First-principles data

According to r2SCAN and HSE06, MnRh2Se4 (Fd-3m) has a max. polar LO freq. of 258 cm⁻¹.
At the r2SCAN and PBEsol+U level, NaFeAs (#129) shows a max. polar LO freq. of 258 cm⁻¹.
According to r2SCAN+U and HSE06, Ba2YFe3O8 (P4/mmm) has a max. polar LO freq. of 690 cm⁻¹.
At the r2SCAN and HSE06 level, RbYbO₂ (#166) shows a max. polar LO freq. of 509 cm⁻¹.
At the r2SCAN level, Ca10(PO4)6Se (P-3) shows a max. polar LO freq. of 1140 cm⁻¹.
According to r2SCAN, γ-BaP₂O₆ has a max. polar LO freq. of 1311 cm⁻¹.
According to r2SCAN+U and HSE06, YBi₂NiO₆ (#146) has a max. polar LO freq. of 565 cm⁻¹.
According to r2SCAN, CdBeS₂ (#122) has a max. polar LO freq. of 575 cm⁻¹.
At the r2SCAN level, In(SeO₃)F (#11) shows a max. polar LO freq. of 879 cm⁻¹.
At the r2SCAN level, CaCr₂O₇ (#4) shows a max. polar LO freq. of 1077 cm⁻¹.
According to r2SCAN, CaGe(BO₃)₂ (#148) has a max. polar LO freq. of 1413 cm⁻¹.
According to r2SCAN, CaTi₂SnO₆ (#38) has a max. polar LO freq. of 891 cm⁻¹.
At the r2SCAN level, Cu₂ZnHfS₄ (#121) shows a max. polar LO freq. of 377 cm⁻¹.
At the r2SCAN+U and HSE06 level, cubic K₂MnF₆ shows a max. polar LO freq. of 691 cm⁻¹.
At the r2SCAN+U and HSE06 level, Mn₂TiO₄ (#95) shows a max. polar LO freq. of 704 cm⁻¹.
According to r2SCAN+U and HSE06, AlCrSbO6 (P42nm) has a max. polar LO freq. of 840 cm⁻¹.
According to r2SCAN and r2SCAN+rVV10, BaCa₂S₃ (#164) has a max. polar LO freq. of 325 cm⁻¹.
According to r2SCAN, KCa(CO3)F (P-6m2) has a max. polar LO freq. of 1557 cm⁻¹.
According to r2SCAN and r2SCAN+rVV10, SbSe₂ (#12) has a max. polar LO freq. of 236 cm⁻¹.
At the r2SCAN and r2SCAN+rVV10 level, In2Se3 (Imm2) shows a max. polar LO freq. of 255 cm⁻¹.
At the r2SCAN and r2SCAN+rVV10 level, WMo₂Se₄S₂ (#156) shows a max. polar LO freq. of 425 cm⁻¹.
At the r2SCAN level, BaLaCuS₃ (#62) shows a max. polar LO freq. of 294 cm⁻¹.
According to r2SCAN and r2SCAN+rVV10, MgIn₂Te₄ (#82) has a max. polar LO freq. of 272 cm⁻¹.
At the PBEsol+U level, GdVO₄ (#141) shows a max. polar LO freq. of 942 cm⁻¹.
According to r2SCAN and r2SCAN+rVV10, SnHPO₃ (#9) has a max. polar LO freq. of 2455 cm⁻¹.
According to r2SCAN, Mg6CdZnO8 (P4/mmm) has a max. polar LO freq. of 708 cm⁻¹.
According to r2SCAN and PBEsol+U, FeCr2Se4 (C2/m) has a max. polar LO freq. of 287 cm⁻¹.
According to r2SCAN+rVV10 and HSE06, C2H12F6N2O6P2U2 (P-1) has a max. polar LO freq. of 3411 cm⁻¹.
According to r2SCAN, Na₃Ca₃GaP₄ (#186) has a max. polar LO freq. of 359 cm⁻¹.
According to r2SCAN, Ca2Al2SiO7 (P-421m) has a max. polar LO freq. of 1014 cm⁻¹.
At the r2SCAN level, SrPdF₄ (#140) shows a max. polar LO freq. of 561 cm⁻¹.
At the r2SCAN and r2SCAN+rVV10 level, In2SnTe4 (I-4) shows a max. polar LO freq. of 182 cm⁻¹.